First-principles data

## Cs4Sb2I3Cl9 (space group P4mm)
HSE06 with spin-orbit coupling results
HSE06 direct–fundamental gap difference including SOC: 0.09 eV
decrease in the HSE06 bandgap on including SOC: 0.03 eV

## Tl3TaS4 (space group I-43m)
HSE06 with spin-orbit coupling results
HSE06 direct–fundamental gap difference including SOC: 0.19 eV
decrease in the HSE06 bandgap on including SOC: 0.53 eV

## CuCs2Sb (space group Cmcm)
HSE06 with spin-orbit coupling results
HSE06 direct–fundamental gap difference including SOC: 0.00 eV
decrease in the HSE06 bandgap on including SOC: 0.00 eV

## strontium disulfide (space group I4/mcm)
HSE06 with spin-orbit coupling results
HSE06 direct–fundamental gap difference including SOC: 0.69 eV
decrease in the HSE06 bandgap on including SOC: 0.00 eV

## NbLiI2Br4 (space group C2)
HSE06 with spin-orbit coupling results
HSE06 direct–fundamental gap difference including SOC: 0.02 eV
decrease in the HSE06 bandgap on including SOC: 0.15 eV

## demicheleite-(Cl) (bismuth sulfochloride)
HSE06 with spin-orbit coupling results
HSE06 direct–fundamental gap difference including SOC: 0.09 eV
decrease in the HSE06 bandgap on including SOC: 0.67 eV

## HgTl2GeTe4 (space group I-42m)
HSE06 with spin-orbit coupling results
HSE06 direct–fundamental gap difference including SOC: 0.23 eV
decrease in the HSE06 bandgap on including SOC: 0.08 eV

## TiPbBa2O6 (space group Fm-3m)
HSE06 with spin-orbit coupling results
HSE06 direct–fundamental gap difference including SOC: 0.06 eV
decrease in the HSE06 bandgap on including SOC: -0.02 eV

## zinc indium telluride (space group Fd-3m)
HSE06 with spin-orbit coupling results
HSE06 direct–fundamental gap difference including SOC: 0.09 eV
decrease in the HSE06 bandgap on including SOC: 0.32 eV

## RbAuO2 (space group Cmcm)
HSE06 with spin-orbit coupling results
HSE06 direct–fundamental gap difference including SOC: 0.49 eV
decrease in the HSE06 bandgap on including SOC: -0.04 eV

## LaNaCs2P2 (space group P-4m2)
HSE06 with spin-orbit coupling results
HSE06 direct–fundamental gap difference including SOC: 0.00 eV
decrease in the HSE06 bandgap on including SOC: 0.01 eV

## CuSi2P3 (space group Imm2)
HSE06 with spin-orbit coupling results
HSE06 direct–fundamental gap difference including SOC: 0.00 eV
decrease in the HSE06 bandgap on including SOC: 0.00 eV

## fergusonite LuNbO4 (space group C2/c)
HSE06 with spin-orbit coupling results
HSE06 direct–fundamental gap difference including SOC: 0.11 eV
decrease in the HSE06 bandgap on including SOC: 0.00 eV

## LaScSe3 (space group Pnma)
HSE06 with spin-orbit coupling results
HSE06 direct–fundamental gap difference including SOC: 0.00 eV
decrease in the HSE06 bandgap on including SOC: 0.12 eV

## Sn2RbCsI6 (space group Fm-3m)
HSE06 with spin-orbit coupling results
HSE06 direct–fundamental gap difference including SOC: 0.00 eV
decrease in the HSE06 bandgap on including SOC: 0.43 eV

## ScCuSiSe4 (space group I-4)
HSE06 with spin-orbit coupling results
HSE06 direct–fundamental gap difference including SOC: 0.10 eV
decrease in the HSE06 bandgap on including SOC: 0.02 eV

## GaCu2TlSe4 (space group I-4)
HSE06 with spin-orbit coupling results
HSE06 direct–fundamental gap difference including SOC: 0.00 eV
decrease in the HSE06 bandgap on including SOC: 0.08 eV

## Mg3LuTlS5 (space group R3m)
HSE06 with spin-orbit coupling results
HSE06 direct–fundamental gap difference including SOC: 1.27 eV
decrease in the HSE06 bandgap on including SOC: 0.37 eV

## PbBaRaTeO6 (space group I-4)
HSE06 with spin-orbit coupling results
HSE06 direct–fundamental gap difference including SOC: 1.18 eV
decrease in the HSE06 bandgap on including SOC: 0.18 eV

## InZnLi3Si2 (space group Pmm2)
HSE06 with spin-orbit coupling results
HSE06 direct–fundamental gap difference including SOC: 0.30 eV
decrease in the HSE06 bandgap on including SOC: 0.01 eV

## In2HgSeS3 (space group R-3m)
HSE06 with spin-orbit coupling results
HSE06 direct–fundamental gap difference including SOC: 0.06 eV
decrease in the HSE06 bandgap on including SOC: 0.05 eV

## Hg3S2F2 (space group I213)
HSE06 with spin-orbit coupling results
HSE06 direct–fundamental gap difference including SOC: 0.18 eV
decrease in the HSE06 bandgap on including SOC: 0.02 eV

## LuBiO3 (space group P21/m)
HSE06 with spin-orbit coupling results
HSE06 direct–fundamental gap difference including SOC: 0.07 eV
decrease in the HSE06 bandgap on including SOC: 0.35 eV

## tetragonal bismuth oxybromide (space group P4/nmm)
HSE06 with spin-orbit coupling results
HSE06 direct–fundamental gap difference including SOC: 0.20 eV
decrease in the HSE06 bandgap on including SOC: 0.36 eV

## Au3K3P2 (space group R-3m)
HSE06 with spin-orbit coupling results
HSE06 direct–fundamental gap difference including SOC: 0.00 eV
decrease in the HSE06 bandgap on including SOC: 0.24 eV

## IrPbLiF6 (space group P312)
HSE06 with spin-orbit coupling results
HSE06 direct–fundamental gap difference including SOC: 0.23 eV
decrease in the HSE06 bandgap on including SOC: 0.61 eV

## Li2MgSnS4 (space group P2/m)
HSE06 with spin-orbit coupling results
HSE06 direct–fundamental gap difference including SOC: 0.28 eV
decrease in the HSE06 bandgap on including SOC: 0.00 eV